Simulation summary

Cd4MgTe5 (space group Imm2) by r2SCAN meta-GGA -> mean electron mass 0.12 m_e
AgLaSrSe3 (space group #63) by HSE06 hybrid DFT -> mean electron mass 0.76 m_e
MgCa2SbAs (space group #36) by DFT (PBEsol) -> mean electron mass 0.31 m_e
PtCsO6I (space group #149) by DFT (PBEsol) -> mean electron mass 1.42 m_e
NbCrBa2O6 (space group #225) by HISS (remark: not the ground state) -> mean electron mass 0.60 m_e
GaLuRb2Br6 (space group #148) by WC -> mean electron mass 0.65 m_e
CsVCl6 (space group R-3) by r2SCAN meta-GGA (remark: doubtful) -> mean electron mass 2.74 m_e
MoTl2O2S2 (space group #15) by DFT-LDA (remark: doubtful) -> mean electron mass 1.55 m_e
In3AgAs2Se2 (space group #115) by HSE06 hybrid DFT -> mean electron mass 0.05 m_e
LaInAl2N4 (space group I-4) by DFT (PBEsol) -> mean electron mass 0.22 m_e
AlInO3 (space group #12) by HSE06+D3(BJ) -> mean electron mass 0.31 m_e
Al2Sc3YN6 (space group #10) by r2SCAN meta-GGA -> mean electron mass 0.28 m_e
NbAlMg2O6 (space group #225) by r2SCAN meta-GGA -> mean electron mass 0.35 m_e
CdSrNBr (space group #166) by DFT (PBEsol) -> mean electron mass 0.19 m_e
Pt2ZrS3Se3 (space group #8) by r2SCAN+D3(BJ) -> mean electron mass 0.49 m_e
AlGa2NP2 (space group #44) by r2SCAN meta-GGA -> mean electron mass 0.15 m_e
Sc2Na2S3Te (space group #5) by DFT (PBEsol) (remark: doubtful) -> mean electron mass 2.37 m_e
PdK2S3 (space group #12) by BLYP (remark: doubtful) -> mean electron mass 2.45 m_e
YGe2NbO8 (space group #119) by r2SCAN meta-GGA -> mean electron mass 2.25 m_e
CaCd3ZnTe5 (space group R3m) by DFT (PBEsol) -> mean electron mass 0.10 m_e
Ga2InBAs4 (space group #25) by r2SCAN+SOC (remark: doubtful) -> mean electron mass 0.06 m_e
K2NaP (space group F-43m) by DFT (PBEsol) -> mean electron mass 0.14 m_e
gallium niobate (space group #109) by AM05 -> mean electron mass 1.06 m_e
Cs2HSeI (space group P21/m) by DFT-LDA -> mean electron mass 0.34 m_e
Hg2AgI5 (space group #1) by r2SCAN+D3(BJ)-ATM -> mean electron mass 0.40 m_e
InCaNaF6 (space group #143) by DFT (PBEsol) -> mean electron mass 0.56 m_e
Rb2MnCl5Br (space group I4mm) by TASK (remark: doubtful) -> mean electron mass 0.98 m_e
NaICl2 (space group #194) by r2SCAN meta-GGA -> mean electron mass 0.61 m_e
YLaO2Te (space group #107) by HSE06 hybrid DFT -> mean electron mass 3.99 m_e
MgCd3SeS3 (space group R3m) by r2SCAN+D3(BJ)-ATM -> mean electron mass 0.18 m_e
Al2Ga2N3P (space group #35) by HSE06 hybrid DFT -> mean electron mass 0.25 m_e
Zn3Mg3S5Se (space group #156) by r2SCAN meta-GGA -> mean electron mass 0.21 m_e